Relaxed structures from a DFT study of amorphous Ru48W12N40; melt-quenched

They can include metastable forms, forms that only their symmetry keeps from distorting, and reference structures, such as a clean host or a free molecule. Many lattices were held, and may come from another functional. Learned potentials proposed many of the starting structures, and made any amorphous part.

A cell of the glass (56 N, 67 Ru and 17 W atoms), relaxed in PBEsol with its volume free:
140
Lattice="11.8624 0 0 0 11.8624 0 0 0 11.8624" pbc="T T T"
Ru 2.465 4.28 0.133
Ru 0.142 2.829 0.304
Ru 6.349 6.977 0.3
Ru 6.647 9.693 0.376
N 4.623 9.68 0.464
N 2.75 11.641 0.48
Ru 3.564 6.853 0.601
Ru 7.114 0.577 0.726
N 1.96 2.558 0.709
Ru 10.78 6.905 0.835
Ru 9.307 9.034 0.816
N 4.254 3.839 1.026
W 8.318 2.854 1.124
N 10.286 3.176 1.083
Ru 4.95 1.998 1.258
Ru 6.115 4.34 1.416
Ru 8.361 5.706 1.376
Ru 4.428 11.34 1.371
Ru 1.175 5.934 1.62
N 9.839 10.939 1.632
Ru 11.813 9.25 1.819
Ru 11.579 0.079 1.855
Ru 2.414 1.184 1.905
N 9.213 7.407 2.025
Ru 4.849 8.63 2.066
Ru 10.797 4.572 2.307
N 4.291 6.633 2.389
Ru 2.09 8.255 2.358
W 7.427 8.405 2.546
Ru 8.983 0.529 2.674
N 2.295 4.85 2.798
Ru 6.817 1.768 2.967
Ru 3.769 3.593 2.961
Ru 6.078 6.321 2.995
Ru 6.566 10.871 2.991
N 1.317 11.81 3.042
N 8.716 2.516 3.059
Ru 9.236 9.99 3.409
N 3.493 8.947 3.473
Ru 7.732 4.287 3.601
Ru 3.017 10.806 3.587
W 4.552 1.13 3.71
Ru 0.002 7.308 3.699
N 11.535 3.135 3.805
W 9.083 6.461 3.804
N 10.98 9.063 3.808
Ru 3.182 6.13 3.975
N 4.922 11.05 4.034
Ru 0.914 4.664 4.121
N 10.986 5.673 4.109
Ru 0.448 1.349 4.151
Ru 0.46 10.44 4.226
N 7.252 7.433 4.345
W 9.857 2.683 4.669
N 4.314 2.71 4.86
Ru 2.171 8.499 4.954
Ru 7.905 0.118 5.092
N 6.566 4.523 5.148
Ru 7.341 9.467 5.127
Ru 6.464 2.541 5.383
Ru 9.755 8.676 5.472
Ru 5.236 5.915 5.554
Ru 10.39 11.411 5.642
Ru 2.75 1.548 5.793
W 3.275 4.098 5.836
N 9.441 1.24 5.942
N 0.902 1.623 5.935
N 3.52 7.075 5.88
Ru 5.281 11.374 5.933
Ru 10.381 6.101 6.025
N 5.556 9.404 6.001
N 0.879 9.577 6.005
N 10.329 4.04 6.056
N 1.327 4.343 6.068
Ru 8.367 4.413 6.189
W 7.752 6.926 6.201
Ru 2.453 10.776 6.218
N 6.612 0.857 6.439
Ru 1.737 6.277 6.355
N 3.788 0.276 6.899
W 4.011 8.685 6.887
N 10.954 7.625 7.133
N 6.261 6.146 7.287
Ru 11.219 9.618 7.289
Ru 8.662 10.319 7.32
N 11.479 11.588 7.297
W 8.133 1.772 7.414
Ru 11.76 4.244 7.42
N 4.169 3.955 7.528
Ru 6.146 4.169 7.55
Ru 6.525 8.947 7.678
Ru 0.995 1.026 7.773
N 8.093 3.714 8.031
N 2.935 9.894 8.015
Ru 9.261 7.775 8.094
N 2.032 6.43 8.206
N 1.013 2.888 8.488
Ru 0.131 6.762 8.557
N 4.835 8.01 8.566
Ru 10.209 -0.001 8.693
N 9.853 1.873 8.673
W 3.025 2.957 8.654
N 7.279 10.426 8.68
W 3.223 11.779 8.804
Ru 9.482 5.031 8.897
N 0.39 8.819 8.918
N 7.177 1.263 9.094
N 8.152 6.478 9.111
N 4.128 1.586 9.321
N 11.405 5.001 9.289
W 6.118 6.642 9.268
N 6.012 4.575 9.519
N 1.407 11.818 9.544
Ru 11.147 3.015 9.589
N 4.718 10.761 9.741
Ru 1.98 9.624 9.777
Ru 5.8 2.64 9.886
Ru 8.469 2.615 9.959
Ru 2.553 6.236 9.988
N 3.01 4.302 10.102
Ru 8.365 9.384 10.128
N 10.21 10.587 10.159
W 6.322 11.764 10.186
W 10.951 8.709 10.397
N 6.657 8.174 10.492
W 4.767 8.952 10.463
N 2.983 8.069 10.633
Ru 8.85 6.94 10.915
Ru 7.339 4.684 11.021
Ru 4.731 4.958 10.973
Ru 0.339 5.481 11.058
N 7.805 11.027 11.237
N 5.574 1.285 11.385
Ru 9.921 4.505 11.541
W 1.137 11.439 11.482
N 8.632 1.523 11.554
N 0.418 9.622 11.744
W 9.762 11.762 11.717
N 11.479 0.927 11.765
Ru 1.271 7.781 11.762

A cell of the glass (56 N, 67 Ru and 17 W atoms), relaxed in PBEsol with its volume free:
140
Lattice="11.7699 0 0 0 11.7699 0 0 0 11.7699" pbc="T T T"
N 1.232 9.452 0.271
Ru 0.854 4.64 0.386
N 5.754 9.756 0.374
Ru 4.87 11.525 0.609
N 8.109 3.469 0.653
Ru 2.905 1.735 0.842
Ru 7.417 1.674 0.923
W 1.309 11.393 0.952
N 4.787 5.658 1.138
Ru 6.565 6.759 1.149
N 9.339 1.368 1.162
W 2.813 6.515 1.224
Ru 11.573 7.481 1.212
Ru 6.543 4.249 1.408
Ru 9.246 4.897 1.389
Ru 9.036 8.51 1.364
N 11.232 3.798 1.491
Ru 11.248 1.652 1.656
Ru 9.547 11.263 1.652
N 9.988 6.667 1.842
N 2.114 4.787 1.981
Ru 2.298 9.167 1.973
N 1.389 1.416 2.101
Ru 4.011 4.041 2.133
N 3.866 7.928 2.175
Ru 5.135 1.688 2.264
W 5.621 9.013 2.282
N 1.388 7.359 2.368
Ru 11.428 9.879 2.413
Ru 7.01 11.27 2.507
N 7.558 9.346 2.558
N 7.075 1.369 2.987
N 6.265 7.141 3.052
Ru 4.018 11.139 3.083
N 8.962 4.161 3.327
W 10.807 3.666 3.4
Ru 7.789 5.942 3.355
Ru 2.728 1.803 3.481
Ru 10.171 7.621 3.546
Ru 1.405 11.283 3.596
W 7.2 3.113 3.682
N 4.132 5.326 3.723
Ru 2.26 4.578 3.993
W 8.858 9.731 4.014
Ru 10.647 11.708 4.046
N 0.314 4.992 4.094
Ru 4.5 7.333 4.059
N 4.75 9.557 4.058
N 10.879 1.884 4.178
Ru 0.869 6.901 4.242
Ru 2.738 9.405 4.627
Ru 5.031 1.6 4.814
N 5.637 3.439 4.787
Ru 0.094 9.365 4.822
N 9.29 6.484 4.941
N 2.716 7.45 4.858
Ru 5.972 10.706 5.128
N 7.074 5.432 5.154
N 7.314 9.306 5.232
N 9.083 11.333 5.199
Ru 0.744 1.44 5.302
N 8.358 2.869 5.307
Ru 3.014 0.205 5.518
W 4.957 5.169 5.506
Ru 7.5 7.323 5.611
Ru 2.902 2.856 5.793
Ru 0.372 3.956 5.761
W 8.89 4.744 5.882
N 5.459 7.129 5.985
Ru 10.038 2.247 6.055
N 2.995 5.184 6.067
N 0.024 6.965 6.111
N 6.237 0.767 6.235
Ru 10.092 7.864 6.208
N 1.574 9.146 6.323
Ru 6.701 2.721 6.429
N 4.427 10.851 6.393
Ru 10.187 10.412 6.497
W 1.938 6.871 6.613
Ru 8.086 0.314 6.719
Ru 0.831 11.024 6.752
Ru 7.675 9.295 7.182
N 5.545 4.167 7.268
W 3.096 9.882 7.478
Ru 11.39 5.628 7.593
N 3.447 7.803 7.556
W 1.908 1.471 7.757
N 3.387 2.854 7.778
Ru 2.073 4.5 7.75
N 9.447 5.142 7.776
Ru 5.848 11.262 7.763
N 10.387 2.55 7.932
W 5.491 7.703 7.903
Ru 8.392 6.829 8.028
Ru 11.017 0.701 8.118
Ru 7.307 4.507 8.17
N 11.346 10.459 8.275
N 4.957 9.573 8.43
Ru 8.605 2.119 8.505
N 1.309 6.155 8.592
Ru 10.261 8.769 8.568
N 2.863 11.678 8.573
N 6.635 6.27 8.707
N 5.128 0.987 8.819
W 5.183 2.95 8.769
Ru 0.178 3.227 8.853
N 8.563 9.598 8.869
Ru 8.342 11.452 9.304
W 2.547 7.518 9.418
N 2.214 9.388 9.416
Ru 1.13 11.151 9.406
W 9.764 4.471 9.676
N 4.472 7.078 9.735
Ru 2.662 3.083 9.857
Ru 7.388 8.535 9.985
N 4.294 4.135 10.118
N 11.325 8.326 10.129
Ru 3.747 0.598 10.242
Ru 5.382 10.273 10.172
N 9.396 2.64 10.312
Ru 6.297 0.903 10.43
N 11.644 4.504 10.395
Ru 0.33 6.514 10.395
Ru 7.527 5.959 10.469
Ru 7.509 3.246 10.58
Ru 9.71 7.385 10.779
Ru 0.76 1.625 10.901
N 9.334 10.791 10.934
Ru 5.135 5.611 10.99
W 10.003 0.882 11.123
N 0.022 11.538 11.076
N 2.173 6.574 11.194
Ru 2.964 9.976 11.19
N 9.325 5.51 11.298
Ru 4.961 8.109 11.354
Ru 5.011 2.889 11.5
N 1.868 3.092 11.616
W 10.969 9.676 11.605
N 7.819 7.685 11.683
Ru 7.523 10.688 11.711

A cell of the glass (56 N, 67 Ru and 17 W atoms), relaxed in PBEsol with its volume free:
140
Lattice="11.8347 0 0 0 11.8347 0 0 0 11.8347" pbc="T T T"
Ru 6.268 0.036 0.131
W 3.671 7.031 0.105
Ru 0.562 4.343 0.164
Ru 0.911 7.426 0.258
N 5.13 8.365 0.29
N 4.326 11.671 0.382
N 6.846 4.801 0.646
N 8.566 8.094 0.561
Ru 10.29 2.795 0.708
N 0.306 9.305 0.735
Ru 3.698 9.756 0.66
W 6.688 2.784 0.761
N 4.668 3.116 1.021
Ru 7.342 6.644 1.17
W 10.191 9.216 1.187
Ru 10.766 6.055 1.34
Ru 10.654 0.175 1.358
Ru 1.118 1.687 1.404
N 3.386 5.462 1.365
Ru 1.183 10.864 1.54
Ru 8.187 10.944 1.544
Ru 5.272 4.948 1.838
N 8.915 5.908 1.972
N 1.745 7.621 2.133
Ru 5.242 7.656 2.168
Ru 5.827 10.148 2.184
Ru 3.644 11.707 2.227
Ru 8.623 1.66 2.264
Ru 2.175 4.149 2.287
N 10.707 7.756 2.457
Ru 6.314 0.61 2.834
Ru 4.089 2.497 2.825
Ru 11.71 4.124 2.78
Ru 8.927 4.158 2.764
N 9.127 9.777 2.839
N 0.841 0.373 2.963
W 2.799 9.204 3.024
Ru 3.108 6.439 3.148
Ru 11.083 1.69 3.283
Ru 6.629 3.348 3.472
Ru 7.625 8.631 3.464
W 0.404 7.095 3.565
N 4.796 9.074 3.563
Ru 9.6 6.627 3.705
Ru 6.882 6.071 3.758
Ru 9.436 11.502 3.841
N 5.47 1.805 4.108
N 10.174 3.346 4.056
Ru 1.66 2.472 4.153
N 1.122 8.942 4.165
N 2.974 10.86 4.193
N 7.7 0.481 4.297
N 0.397 5.272 4.345
N 3.389 3.352 4.566
Ru 4.203 0.48 4.766
Ru 8.572 2.266 4.827
W 5.003 7.349 4.826
Ru 1.568 0.115 4.928
Ru 4.98 4.674 4.968
N 0.13 1.683 5.137
Ru 2.11 4.811 5.134
N 8.342 6.222 5.245
N 10.642 7.43 5.227
N 7.628 9.551 5.193
N 3.535 6.168 5.26
N 10.679 10.704 5.271
Ru 2.285 7.725 5.382
Ru 4.345 9.826 5.399
Ru 11.425 3.955 5.485
Ru 6.532 11.267 5.542
W 11.609 8.993 5.563
Ru 7.669 4.476 5.856
Ru 6.057 2.22 5.96
Ru 7.332 7.76 5.958
W 10.668 0.675 6.217
Ru 3.24 2.392 6.354
Ru 9.954 5.866 6.378
Ru 9.019 10.28 6.379
N 5.371 8.328 6.465
N 8.899 1.496 6.598
N 4.784 3.604 6.591
N 2.143 11.448 6.714
Ru 9.599 3.27 7.188
N 0.61 8.864 7.269
Ru 2.497 9.551 7.258
N 11.577 3.729 7.448
Ru 4.041 11.64 7.384
N 6.048 11.126 7.534
N 7.485 6.919 7.726
Ru 1.23 7.021 7.723
W 7.656 0.532 7.801
Ru 1.876 4.359 7.845
N 11.64 11.729 7.835
N 6.257 1.969 7.977
N 1.903 2.202 8.015
Ru 6.1 3.94 7.997
N 11.201 6.281 7.957
W 5.253 9.341 8.081
Ru 11.679 1.943 8.325
Ru 8.317 5.285 8.316
N 2.746 5.967 8.345
N 8.416 10.587 8.285
W 1.773 0.191 8.564
Ru 7.892 8.674 8.582
Ru 11.278 9.684 8.562
N 9.85 8.475 8.943
N 3.5 9.019 8.896
Ru 9.99 11.798 8.941
W 11.342 4.666 9.176
Ru 6.211 6.912 9.335
W 4.924 1.768 9.425
Ru 4.141 5.046 9.385
N 3.642 0.328 9.484
N 8.462 1.147 9.534
N 6.087 4.865 9.68
W 1.751 8.812 9.687
N 6.275 8.968 9.749
Ru 11.135 7.29 9.761
Ru 9.565 2.786 9.855
N 9.444 4.784 9.886
Ru 1.684 2.749 9.97
N 3.759 3.198 9.981
Ru 1.67 5.87 10.042
N 1.589 10.786 10.174
N 4.642 6.67 10.395
Ru 9.426 9.682 10.472
Ru 7.675 4.572 10.739
Ru 8.557 7.134 10.653
Ru 11.609 1.317 10.895
N 5.918 1.733 10.982
Ru 11.619 10.617 11.103
N 11.582 5.99 11.309
Ru 8.837 0.811 11.45
N 2.529 8.531 11.446
N 7.879 10.853 11.403
W 2.545 0.153 11.472
N 2.411 2.12 11.747
N 8.536 2.891 11.651
W 6.941 9.044 11.702
W 3.192 3.977 11.76
